First-principles data

## hafnon (HfSiO4), Si_Hf-Ti_Hf complex, charge +1, spin 1/2, about C1 symmetry, nucleus: Si with 5 O at 1.72 to 1.85 Å and 1 Si at 2.53 Å, part of the defect, 3.05 Å from the atom with the most spin
DD-PBE0 on HSE06 geometries results
N↑ − N↓ in the atom's Voronoi cell: -0.002 electrons

## zinc-blende Si0.5Ge0.5, Pd_Si, an ordered alloy, charge -1, spin 1/2, about C1 symmetry, nucleus: Ge with 3 Si at 2.36 to 2.40 Å and 1 Pd at 2.39 Å, 2.39 Å from the atom with the most spin
HSE06 results
remark: not the lowest state that a search found; the ground state is unsure; sensitive to the k-mesh
N↑ − N↓ in the atom's Voronoi cell: 0.094 electrons
Ns↑ − Ns↓ in the atom's PAW sphere: 0.009 electrons
net p-electron spin within the atom's projector augmented-wave sphere: 0.042 electrons
integrated d spin density inside the atomic PAW sphere: 0.002 electrons

## monoclinic HfO2 (space group P21/c), Rh on Hf's site, charge 0, spin 1/2, about C1 symmetry, nucleus: Rh with 6 O at 1.91 to 2.17 Å, part of the defect and with the most spin
HSE06 results
N↑ − N↓ in the atom's Voronoi cell: 0.755 electrons
Ns↑ − Ns↓ in the atom's PAW sphere: 0.003 electrons
net p-electron spin within the atom's projector augmented-wave sphere: 0.004 electrons
integrated d spin density inside the atomic PAW sphere: 0.734 electrons

## InP, Sn_In-V_P complex, charge +1, spin 1/2, about Cs symmetry, nucleus: In with 4 P at 2.55 to 2.57 Å, 7.22 Å from the atom with the most spin
HSE06 results
remark: this charge is never the stable one
N↑ − N↓ in the atom's Voronoi cell: 0.006 electrons
Ns↑ − Ns↓ in the atom's PAW sphere: 0.002 electrons
net p-electron spin within the atom's projector augmented-wave sphere: 0.003 electrons
integrated d spin density inside the atomic PAW sphere: 0.001 electrons

## diamond cubic Si (space group Fd-3m), Sn on Si's site next to interstitial Co, charge +1, spin 1, about C2v symmetry, nucleus: Si with 4 Si at 2.35 to 2.36 Å, 4.48 Å from the atom with the most spin, mean of 2 alike
DD-PBE0 on HSE06 geometries results
N↑ − N↓ in the atom's Voronoi cell: 0.008 electrons

## wurtzite GaN (space group P63mc), Al on Ga's site next to Fe on Ga's site, charge 0, spin 5/2, about C1 symmetry, nucleus: Ga with 4 N at 1.94 to 1.95 Å, 3.2 Å from the atom with the most spin, mean of 2 alike
HSE06 results
N↑ − N↓ in the atom's Voronoi cell: 0.009 electrons
Ns↑ − Ns↓ in the atom's PAW sphere: 0.002 electrons
net p-electron spin within the atom's projector augmented-wave sphere: 0.004 electrons
integrated d spin density inside the atomic PAW sphere: 0.004 electrons

## 4H-SiC, Mg_Si-F_i complex, 4H polytype, charge 0, spin 1/2, on the quasi-cubic site of Si, about Cs symmetry, nucleus: Si with 4 C at 1.86 to 1.93 Å and 1 Mg at 2.64 Å, 1.86 Å from the atom with the most spin
PBEsol on HSE06 geometries results
N↑ − N↓ in the atom's Voronoi cell: 0.015 electrons

## rutile TiO2 (space group P42/mnm), Os on Ti's site, charge +3, spin 1/2, about D2h symmetry, nucleus: Ti with 6 O at 1.91 to 2.09 Å, 3.64 Å from the atom with the most spin, mean of 4 alike
PBEsol on HSE06 geometries results
N↑ − N↓ in the atom's Voronoi cell: 0.009 electrons

## beta-Ga2O3 (space group C2/m), Zn_Ga-Zr_Ga complex, charge +1, spin 1/2, on the Ga site with 4 O at a mean 1.84 Å and the Ga site with 6 O at a mean 2.00 Å, about C1 symmetry, nucleus: Ga with 6 O at 1.92 to 2.06 Å, 2.02 Å from the atom with the most spin
DD-PBE0 on HSE06 geometries results
N↑ − N↓ in the atom's Voronoi cell: -0.005 electrons

## monoclinic ZrO2 (space group P21/c), Mo on Zr's site, charge -1, spin 3/2, about C1 symmetry, nucleus: Zr with 7 O at 2.06 to 2.27 Å, 3.18 Å from the atom with the most spin
r²SCAN on HSE06 geometries results
N↑ − N↓ in the atom's Voronoi cell: 0.005 electrons

## cubic Y2O3 (space group Ia-3), Al on Y's site next to Ca on Y's site, charge 0, spin 1/2, on the Y site with 6 O at a mean 2.28 Å and the Y site with 6 O at a mean 2.28 Å, about C1 symmetry, nucleus: Y with 6 O at 2.24 to 2.35 Å, 5.0 Å from the atom with the most spin
HSE06 results
remark: a lower, rearranged state exists
N↑ − N↓ in the atom's Voronoi cell: 0.001 electrons
net p-electron spin within the atom's projector augmented-wave sphere: 0.002 electrons
integrated d spin density inside the atomic PAW sphere: 0.001 electrons

## AlN, Mg_Al-Si_Al complex, charge +1, spin 1/2, about C1 symmetry, nucleus: Al with 4 N at 1.86 to 1.91 Å, 1.9 Å from the atom with the most spin
r²SCAN on HSE06 geometries results
N↑ − N↓ in the atom's Voronoi cell: -0.003 electrons

## A-type La2O3, Si_La-H_i complex, charge +1, spin 1/2, about C1 symmetry, nucleus: La with 7 O at 2.34 to 2.80 Å, 3.85 Å from the atom with the most spin
PBEsol on HSE06 geometries results
remark: this charge is never the stable one; probably depends on the cell's size
N↑ − N↓ in the atom's Voronoi cell: 0.009 electrons

## beta-Si3N4, C_Si-Ti_Si complex, charge -1, spin 1/2, about Cs symmetry, nucleus: Ti with 5 N at 1.93 to 2.42 Å, part of the defect and with the most spin
PBEsol on HSE06 geometries results
N↑ − N↓ in the atom's Voronoi cell: 0.705 electrons

## α-Al2O3, Cr_Al, charge -2, spin 5/2, about C3 symmetry, nucleus: Al with 6 O at 1.80 to 2.10 Å, 2.87 Å from the atom with the most spin, mean of 3 alike
DD-PBE0 on HSE06 geometries results
N↑ − N↓ in the atom's Voronoi cell: 0.007 electrons

## Ge, V_Ge-F_i complex, at the measured lattice, charge 0, spin 1/2, about Cs symmetry, nucleus: Ge with 3 Ge at 2.43 to 2.46 Å and 1 F at 2.80 Å, with the most spin
DD-PBE0 on HSE06 geometries results
remark: sensitive to the k-mesh
N↑ − N↓ in the atom's Voronoi cell: 0.418 electrons

## Si2N2O (space group Cmc21), F on O's site next to O on N's site, charge +1, spin 1/2, about C1 symmetry, nucleus: Si with 2 N at 1.71 Å and 1 O at 1.86 Å, with the most spin
r²SCAN on HSE06 geometries results
remark: this charge is never the stable one
N↑ − N↓ in the atom's Voronoi cell: 0.557 electrons

## zinc-blende GaAs (space group F-43m), Ga on As's site next to a vacancy of As, charge 0, spin 1/2, about C1 symmetry, nucleus: Ga with 3 As at 2.43 to 2.51 Å and 1 Ga at 2.48 Å, 2.48 Å from the atom with the most spin
PBEsol on HSE06 geometries results
N↑ − N↓ in the atom's Voronoi cell: 0.112 electrons

## ordered Hf0.5Zr0.5O2 (space group Pc), F_O-Y_Zr complex, polar orthorhombic phase, Hf and Zr in alternate (001) planes, charge +1, spin 1/2, on the O site with 1 Hf and 2 Zr at a mean 2.11 Å, about C1 symmetry, nucleus: Hf with 7 O at 2.09 to 2.24 Å, 2.12 Å from the atom with the most spin
HSE06 results
remark: a lower, rearranged state exists
N↑ − N↓ in the atom's Voronoi cell: -0.010 electrons
Ns↑ − Ns↓ in the atom's PAW sphere: -0.001 electrons
net p-electron spin within the atom's projector augmented-wave sphere: -0.001 electrons
integrated d spin density inside the atomic PAW sphere: -0.010 electrons

## GaP, Cd_Ga-O_P complex, charge -1, spin 1/2, about C3v symmetry, nucleus: Ga with 1 O at 2.05 Å and 3 P at 2.38 to 2.40 Å, with the most spin, mean of 3 alike
DD-PBE0 on HSE06 geometries results
remark: this charge is never the stable one; probably depends on the cell's size
N↑ − N↓ in the atom's Voronoi cell: 0.101 electrons

## α-quartz SiO2 (space group P3221), Mg_Si-Li_i complex, charge +1, spin 1, about C2 symmetry, nucleus: Si with 4 O at 1.60 to 1.63 Å, 3.69 Å from the atom with the most spin, mean of 2 alike
PBEsol on HSE06 geometries results
remark: the ground state is unsure
N↑ − N↓ in the atom's Voronoi cell: 0.000 electrons

## MgO (space group Fm-3m), Na on Mg's site next to Ti on Mg's site, charge 0, spin 1/2, about Cs symmetry, nucleus: Ti with 6 O at 1.98 to 2.12 Å, part of the defect and with the most spin
PBEsol on HSE06 geometries results
N↑ − N↓ in the atom's Voronoi cell: 0.853 electrons